Ni_3 on β-Si₃N₄(10-10) (4.5 NH₂ nm⁻² and 4.5 NH nm⁻²), lowest-energy geometry found, no chemical reaction with the support
functional: DFT-PBEsol
remark: the same calculation in r2SCAN+rVV10 missed its lab check; may include a change of the surface itself; an atom lies within the surface; rests on an intact structure that is metastable against reacting with the surface; the flat form isn't level
energy cost of splitting off one atom as an isolated adatom: 1.78 eV

a Si vacancy with added 2 H near the interface of Si2N2O on Si(001), 3.5 Å into the Si from interface 1
functional: DFT-HSE06
remark: one site in one model; a nearby site is lower; a lower state of another sort isn't counted; a broken-symmetry spin state; not checked against measurements
binding energy of 2 H relative to free atoms (positive = bound), in charge state -1 before and after: 6.57 eV

La–Y co-doped polar o-phase HfO₂ (Pca2_1) with La on 3.12% and Y on 3.12% of cation sites, compensated by vacancies on 1.56% of O sites, no applied stress, one SQS realization with cell contents Hf₃₀LaYO₆₃
functional: r2SCAN+rVV10
mean static dielectric constant at fixed strain: 21.4
clamped static relative permittivity along a (long axis): 19.3
κ along b (static, fixed strain): 22.4
low-frequency dielectric constant along [001], the polar axis, at constant strain: 22.5

aqueous NbO(OH)₂-ONbO(OH)₂ + HF₂⁻ reaction (Nb–O cleavage, Nb₂O₅ cluster model), plus 3 explicit H2O, etchant conc. 1 M, route beginning with attachment of the incoming group to the metal
functional: B3LYP-D4/C-PCM
remark: this method missed its lab check; rough, as its top isn't a saddle; the metal has fewer neighbors than in many solids, so may react far more easily than its film; the metal may hold too few waters; ωB97M-V's barriers on metals are below measured ones; forms with a further bridge, which can be much lower, were left out
free energy rise between the two structures that determine the ωB97M-V barrier (25 °C): 49.7 kJ/mol

the reaction Ni(Cp)* → Ni(cyclo[CCHCHCHCH])* + H* on Si-terminated NiSi2(111) precovered with 15.6 Ni per nm², 1.15 nm² cell
functional: harmonic transition-state theory on optB88-vdW//rev-vdW-DF2
remark: the same calculation in rev-vdW-DF2 missed its lab check on clean surfaces' barriers
base-10 logarithm of the forward reaction rate constant in s⁻¹ at 200 °C: 3.1
base-10 logarithm of the forward reaction rate constant in s⁻¹ at 300 °C: 4.7
base-10 logarithm of the forward reaction rate constant in s⁻¹ at 400 °C: 5.9
log10 of the reverse rate constant in s⁻¹ at 300 °C, per site at unit coverages: 11.9

amorphous oxide with a metal composition of In:Ga:Zn = 2:1:2, Zn atom (bonded to 4 O; 3.86 Å from the defect) at an O vacancy with one H 2.2 Å away (charge -1; as H on metal; the missing O was bonded to 3 In and 1 Ga; the metals nearest to the vacant site are Ga at 1.6 Å, In at 2.2 Å, In at 2.5 Å, In at 2.5 Å and Ga at 3.4 Å)
functional: LAK on r2SCAN geometries
remark: such values missed their lab check; a learned potential made the glass; it may ionize in a larger cell; metals trap two of the electrons, and in HSE06 such forms are almost never as stable as charge +1
electric quadrupole interaction constant C_Q(⁶⁷Zn): 22.0 MHz

a-SiOCN containing 11 at.% H (Si₄₀O₄₀N₁₈C₁₀H₁₄ cell), reaction Si-O + H2S → Si-SH + H-O of one molecule with one Si-O bond, one representative bond, r = 1.61 Å, attacked atom Si (neighbors O ×2, N ×1, C ×1), leaving atom O (neighbors Si ×2, bond angle 152°)
functional: rev-vdW-DF2 on r2SCAN+rVV10 geometries
remark: not checked against measurements; the glass is a bond-switching model
reactant complex energy with respect to the isolated molecule and the empty glass: 0.52 eV

InGaZnO₄ (amorphous, surface OH: 6.9 nm⁻²), band of the bend of OH bonded to Si (one mode per cell) at the reacting site after the step O-Si(SiCl3)Cl2* + H2O → O-Si(SiCl3)Cl(OH)* + HCl (earlier: Si2Cl6 binds at O-H and loses Cl as HCl; SiCl3 = trichlorosilyl), cell area 1.2 nm²
functional: rev-vdW-DF2
remark: such values missed their lab check in r2SCAN+rVV10; one small patch, and a learned potential made the glass; the product may have lower forms
harmonic frequency ω: 1127 1/cm

clean Ir(111), C atom (in C4H12N2Si; bonded to 3 H and N; one of 4 alike) of reacted SiH2(NMe2)2 (split into C4H12N2Si (on Ir) and 2 × H (on Ir)), adsorbed at a surface density of 0.98 × 10¹⁴ per cm²
functional: PBEsol ΔSCF on r2SCAN+rVV10 geometries
remark: not checked against measurements; other products may be lower; the hole is probably overscreened in this small cell; a charge-transfer final state, so the main line may lie higher
core-level C 1s binding-energy shift (relative to C bonded to 3 H and N in gaseous SiH2(NMe2)2, after adding the adsorbate-free surface's work function): 0.05 eV

free-standing single layer of 1T-HfSe₂ with one adsorbed nitrogen atom
functional: DFT-HSE06
remark: the same atoms are lower as another defect; not checked against measurements
binding energy of the free neutral atom to the sheet (positive if bound): 1.48 eV

F on O's site in amorphous In-Ga oxide (In:Ga = 1:5), mean over 8 sites with 3 Ga around the replaced O
functional: DFT-HSE06
remark: a learned potential made the glass; not checked against measurements; some of its traps are shallow in r2SCAN, and may ionise in a larger cell
trap depth Ec − Et (1+/1−): -0.44 eV

2H-MoSe2 (P63/mmc) with Cl on 6.25% of the Se sites (2.0×10²¹ cm⁻³), bulk layered crystal, periodic array of neutral dopants, at the undoped r2SCAN+rVV10 lattice, site symmetry 3m, no spin-orbit coupling
functional: r2SCAN on r2SCAN+rVV10 geometries
remark: not checked against measurements; another form is close in energy, and other methods may prefer it
EF − EC (rigid-band approximation, undoped host at the same electron concentration): 0.228 eV
DOS at the Fermi level in the rigid-band approximation (undoped host, same electron density): 2e+22 per eV per cm³

InMe3 adsorbed on Si(111), with one F on each top Si atom, coverage 0.87 × 10¹⁴ cm⁻², molecular state
functional: rev-vdW-DF2//r2SCAN+rVV10
remark: not checked against measurements; an idealized termination
adsorption energy, negative when adsorption is favourable: -0.30 eV

gaseous TeS, name: tellurium monosulfide
functional: binary-encounter-Bethe (BEB) theory on G0W0 levels//ωB97X-D3(BJ)
remark: not checked against measurements
incident electron energy at maximum ionization cross section: 53 eV

aqueous In(OH)₂(H₂O)-PH₂ + OH⁻ reaction (In–P cleavage, InP cluster model), no additional explicit H2O molecules, 1 mol/L etchant, hydrolytic route
functional: LC-ωPBE-D3(BJ)/SMD//B3LYP-D4
remark: this method missed its lab check; in ωB97M-V/SMD it lies below a neighboring minimum, so is no barrier from that side; includes the metal's uptake of water; the metal may hold too few waters; with so few waters the separated reactants lie too high, so the etchant seems too reactive
free energy of the hydrogen-transfer transition state TS2 with respect to the isolated reactants at 25 °C: 15.2 kJ/mol

amorphous oxide with a metal composition of In:Ga:Zn = 4:1:1, O atom (bonded to 4 In; 2.96 Å from the defect) at interstitial H (charge +1; as a hydroxyl; nearest metals In at 2.5 Å, In at 2.6 Å, In at 2.6 Å, In at 2.7 Å and Ga at 2.8 Å)
functional: LAK on r2SCAN geometries
remark: such values missed their lab check; a learned potential made the glass; the sign means little, as η is near 1
¹⁷O quadrupole coupling C_Q (eQV_zz/h): 1.09 MHz